Calculated properties

r²SCAN run on orthorhombic NbSn2(010) surface in Fddd, top layer Sn, then Nb2Sn2 finished: outward displacement of the outermost Sn atoms relative to the slab centre = -0.26 Å
r²SCAN run on monoclinic Ni2FeSe4(20-1) surface in C2/m, top layer Se, then Ni finished: outward displacement of the outermost Se atoms relative to the slab centre = 0.03 Å
r2SCAN+rVV10 run on trigonal CaLa2Se3(10-10) surface in P-3m1, top layer Se (out of LaSe), then La (out of LaSe) and CaSe finished: outward displacement of the outermost Se atoms relative to the slab centre = -0.26 Å
r²SCAN run on BiPtTeO6 in P-31c, (10-10) surface, ending in Te (out of PtTe) over half a plane of O, half a plane of O, Pt (out of PtTe) and Bi2O4 finished: outward displacement of the outermost Te atoms relative to the slab centre = -0.10 Å
r2SCAN+rVV10 run on monoclinic NaInI4(10-3) surface in P21/c, top layer Na0.5I (out of NaInI4), then Na0.5InI3 (out of NaInI4) and NaInI4 finished: outward displacement of the outermost Na atoms relative to the slab centre = -0.31 Å
r²SCAN run on TaV4B6 in Cmmm, (131) surface, ending in B over VB2 finished: outward displacement of the outermost B atoms relative to the slab centre = -0.04 Å
r2SCAN+rVV10 run on trigonal SrCa2Bi2(10-11) surface in P-3m1, top layer Ca, then Bi finished: outward displacement of the outermost Ca atoms relative to the slab centre = -0.12 Å
r2SCAN+U run on monoclinic Ni3Se4O10Cl2(010) surface in C2/m, top layer half a plane of NiCl2, then 3 O finished: outward displacement of the outermost Ni atoms relative to the slab centre = -0.30 Å, outward displacement of the outermost Cl atoms relative to the slab centre = 0.13 Å
r²SCAN run on orthorhombic SrGe2(001) surface, top layer Sr, then 2 Ge finished: outward displacement of the outermost Sr atoms relative to the slab centre = -0.29 Å
r2SCAN+rVV10 run on monoclinic C8H6Br2Cl2CuN4(011) surface in P21/c, top layer Cl, then N, half a plane of C2H2, C, Cl and C finished: outward displacement of the outermost Cl atoms relative to the slab centre = -0.10 Å
r2SCAN+U run on orthorhombic Y3CoO6(010) surface in Cmc21, top layer 2 O, then O and 3 Y finished: outward displacement of the outermost O atoms relative to the slab centre = -0.24 Å
r²SCAN run on FeNi3 in C2/m, (001) surface, ending in half a plane of Ni over Ni and Fe finished: outward displacement of the outermost Ni atoms relative to the slab centre = -0.14 Å
r²SCAN run on ZnGeF6 in R-3, (0001) surface, ending in half a plane of Zn over 3 F finished: outward displacement of the outermost Zn atoms relative to the slab centre = -2.04 Å
r²SCAN run on orthorhombic PrNi(110) surface in Cmcm, top layer Pr, then Ni finished: outward displacement of the outermost Pr atoms relative to the slab centre = -0.08 Å
r²SCAN run on alpha-YSF(001) surface, top layer S, then Y finished: outward displacement of the outermost S atoms relative to the slab centre = 0.08 Å
r²SCAN run on orthorhombic Fe7Co(013) surface in Immm, top layer half a plane of Fe, then Fe, Fe, Fe and Co finished: outward displacement of the outermost Fe atoms relative to the slab centre = -0.11 Å
r²SCAN run on LaRh2Ga2 in P4/nmm, (112) surface, ending in RhGa over La2Rh2Ga2 finished: outward displacement of the outermost Rh atoms relative to the slab centre = -0.44 Å, outward displacement of the outermost Ga atoms relative to the slab centre = -0.08 Å
r2SCAN+rVV10 run on antifluorite Na2Te(331) surface, top layer Na, then Te finished: outward displacement of the outermost Na atoms relative to the slab centre = -0.07 Å
r²SCAN run on hexagonal HoHSe(0001) surface in P-6m2, top layer half a plane of Se, then HoH finished: outward displacement of the outermost Se atoms relative to the slab centre = -0.10 Å
r2SCAN+rVV10 run on cubic ordered GaSb0.25As0.75(100) surface in P-43m, top layer half a plane of As, then 2 Ga finished: outward displacement of the outermost As atoms relative to the slab centre = 0.05 Å
r²SCAN run on L12 ZrRh3 in Pm-3m, (111) surface, ending in ZrRh3 over ZrRh3 finished: outward displacement of the outermost Zr atoms relative to the slab centre = -0.11 Å, outward displacement of the outermost Rh atoms relative to the slab centre = -0.06 Å
r2SCAN+U run on orthorhombic RbVO(PO4) in P212121, (010) surface plane, top layer O, then P, 2 O and O finished: outward displacement of the outermost O atoms relative to the slab centre = 0.07 Å
r²SCAN run on tetragonal MnPt4Zn3(101) surface in I4/mmm, top layer half a plane of Zn, then Pt, Zn, Pt and Mn finished: outward displacement of the outermost Zn atoms relative to the slab centre = -0.18 Å
r²SCAN run on monoclinic Sr2ScIrO6(20-1) surface in C2/m, top layer half a plane of Sc, then 2 O finished: outward displacement of the outermost Sc atoms relative to the slab centre = -0.27 Å